Simulation summary

amorphous Ga-Zn oxide (Ga:Zn = 2:1), O atom (bonded to 2 Ga and 1 Zn; 3.00 Å from the defect) at an O vacancy (charge 0; the missing O was bonded to 2 Ga and 2 Zn; nearest metals Zn at 1.6 Å, Zn at 1.6 Å, Ga at 1.9 Å, Ga at 2.5 Å and Ga at 3.5 Å) by r²SCAN (remark: not checked against measurements; a learned potential made the glass; with the core hole its sign may differ) -> O 1s binding energy shift in the initial-state approximation, relative to the O mean in the pristine film 0.06 eV, ΔEB(O 1s, initial state) with respect to the same site in the defect-free cell -0.02 eV
α-aluminium oxide [#167], H_i–Hf_Al complex, net spin 1 μB at charge +1 and 0 μB at charge 0 by HSE (remark: one charge is never the lowest (negative U); such energies were too low in their lab check) -> vertical optical emission energy, conduction band to defect, charge +1 before capture 3.18 eV, vertical defect-to-conduction-band transition energy, initial charge 0 6.66 eV, vertical transition energy for radiative hole capture, initial charge state 0 1.45 eV, vertical optical ionization energy, hole to the valence band, initial charge state +1 4.94 eV
rhombohedral lanthanum aluminum oxide, point defect Rh_Al by r²SCAN (remark: the spin is unsure) -> number of unpaired electrons (q = +2) 2, number of unpaired electrons (q = +1) 1, number of unpaired electrons (q = 0) 0.0, number of unpaired electrons (q = -1) 1
the aqueous cleavage of the Si-O bond of SiF3-OSiH3 (a cluster model of SiO2) by H2O2 (keeping its O-O bond), 3 further explicit waters, etchant at 1 mol/L, associative path by LC-ωPBE-D3(BJ)/SMD//B3LYP-D4 (remark: this method missed its lab check; the change with temperature is unreliable) -> log10 of the pseudo-first-order Eyring rate constant per bond in s⁻¹ at 80 °C and 1 mol/L etchant 2.2
AlN(10-10), with one OH on each top Al and one H on each top N, recoil ejection of NH from the surface, kick along the outward normal to the group NH as a whole, which has 3 N-Al bonds to the surface and whose N lies 2.25 Å below the highest atom, 0.93 nm² cell at 0 K, one trajectory after a recoil of 10.84 eV by r2SCAN molecular dynamics -> force pulling the NH fragment back toward the surface at 95.75 fs -0.14 eV/Å, force pulling the NH fragment back toward the surface at 124.25 fs -0.28 eV/Å, force pulling the NH fragment back toward the surface at 145.25 fs 0.02 eV/Å
elementary step cyclo[C(CH2)CCCHCH(O)]* + O* -> cyclo[C(CH)CCCHCH(O)]* + OH* on the Ir(100) surface by rev-vdW-DF2 (remark: not checked against measurements) -> surface reaction energy ΔE, each adsorbate in its own cell 0.23 eV
amorphous indium gallium zinc oxide with an atomic ratio of In:Ga:Zn = 1:4:1, Ga atom (bonded to 4 O; 3.40 Å from the defect) at an O vacancy holding one H (charge -1; as H on metal; the missing O was bonded to 2 Ga and 1 Zn; nearest metals Ga at 1.5 Å, Ga at 1.5 Å, Zn at 2.1 Å, Zn at 3.5 Å and Zn at 3.6 Å) by r²SCAN (remark: not checked against measurements; a learned potential made the glass; metals trap two of the electrons, and in HSE06 such forms are almost never as stable as charge +1; without the cell's charged background, about 0.2 eV higher per unit of positive charge; with the core hole its sign may differ) -> Ga 1s binding energy shift in the initial-state approximation, relative to the Ga mean in the pristine film -0.25 eV, ΔEB(Ga 1s, initial state) with respect to the same site in the defect-free cell 0.04 eV
hydroxylated tetragonal SrTiO3(001) surface with SrO termination in reconstructed form, carrying OH that bridge two Sr and lattice OH, after 5.0 OH per nm² were exchanged for Br, 1.21 nm² cell by r2SCAN+rVV10 (remark: a rebuilt layer, which a real surface needn't reach) -> total number of ruptured back bonds in the cell 4
amorphous Si44O66 (SiOₓ, x = 1.5), one NH3 molecule, at one cell's bottleneck, centred 2.77 Å from the nearest atom of the undisturbed glass, closest contact H to O 2.32 Å by PBE0-D3(BJ) on r2SCAN+rVV10 geometries (remark: not checked against measurements; the glass is a bond-switching model; for the intact gas, which may also react with the glass; the gas only turns or shifts at the saddle; one of the path's saddles is unconfirmed, so the barrier may be too low) -> gas permeation barrier, taken as the maximum insertion energy along the easiest path through the glass with respect to the free gas 0.05 eV, migration barrier from the lowest-energy site to the highest saddle point on the most favorable path through the glass 0.77 eV
gas-phase dissociative ionization e⁻ + TeCl(OSiMe3) → Te(OSiMe3)⁺ + Cl + 2 e⁻ by CCSD(T)//ωB97X-D3(BJ) (remark: not checked against measurements) -> reaction threshold energy from thermochemistry at 0 K 10.59 eV
reaction SiH2Cl2* → SiHCl2* + H* on Si-terminated MnP-type RhSi(011) (axes b < a < c) precovered with 4.4 CH2CHCH2 per nm², 1.58 nm² cell by r2SCAN+rVV10//rev-vdW-DF2 (remark: the same calculation in rev-vdW-DF2 missed its lab check on clean surfaces' barriers; the layer rearranges into a higher form than its reference, and a lower one may exist; DFT didn't follow the whole path) -> barrier height from the adsorbed reactant to the transition state 1.12 eV, reverse barrier referenced to the products adsorbed separately 1.80 eV, apparent activation barrier, referenced to the gas-phase reactant 0.74 eV, transition-state energy relative to that on the clean surface, both referenced to the gas phase 1.28 eV
S-decorated O vacancy near the interface of amorphous HfO2 on amorphous SiO2, 1.2 Å into the amorphous HfO2 from interface 1 by HSE (remark: one site in one model) -> net spin magnetic moment in charge state +3 1 μ_B, shortest bond length of the S atom, to O, charge state +3 1.562 Å, q_IAO(S), charge state +3 0.53 e, Hirshfeld spin population of the most spin-polarized atom, S, charge state +3 0.61 μ_B
SiH(CH3)3(a) → Si(CH3)3(a) + H(a) on the Mo(110) surface with a preadsorbed oxygen density of 10.7 atoms/nm², 1.12 nm² cell by harmonic transition-state theory on r2SCAN+rVV10//rev-vdW-DF2 (remark: the same calculation in rev-vdW-DF2 missed its lab check on clean surfaces' barriers; the layer has a lower arrangement that the search missed; the barrier may be too high, as the path starts above the reactants' lowest state; the saddle has no imaginary mode on a rigid slab; may be too fast, as any rise to the separated fragments isn't counted) -> log10(kf/s⁻¹) at 200 °C 2.3, log10(kf/s⁻¹) at 300 °C 4.0, log10(kf/s⁻¹) at 400 °C 5.2
Cu(100) surface bearing a layer of atomic H, 10.2 H atoms/nm² by r2SCAN+rVV10 on rescaled rev-vdW-DF2 geometries (remark: the same calculation in rev-vdW-DF2 missed its lab check on pure metals; metastable, as a structure with another adatom moved lies lower) -> E_ads per H atom (reference ½ H2 gas, exothermic < 0) -0.20 eV
bixbyite In2O3 exposing an adsorbate-free (111) plane, surface In atom (bonded to 5 O, and to S of the adsorbate; 0.8 Å below the adsorbate-free surface's top heavy atom; one of 2 alike) beside reacted H2S (split into SH (on In) and H (on O)), coverage 0.56 per nm² by HSE06 ΔSCF on r2SCAN+rVV10 geometries (remark: its lab check passed, but had no case like this; other products may be lower) -> In 3d5/2 chemical shift referenced to the substrate's own In 3d5/2 line 0.10 eV
Al(CH3)2Cp adsorbed on Al/Ru-terminated RuAl(110) by detailed balance with unit sticking on rev-vdW-DF2 (remark: this method missed its lab check on binding energies; an adsorbate's ring lies on the surface, and has nearly left its metal; some starts fell apart, so it may be short-lived) -> log10 of the thermal desorption rate constant k_des in s⁻¹ at 200 °C -12.0, log10 of the thermal desorption rate constant k_des in s⁻¹ at 300 °C -6.3, log10 of the thermal desorption rate constant k_des in s⁻¹ at 400 °C -2.4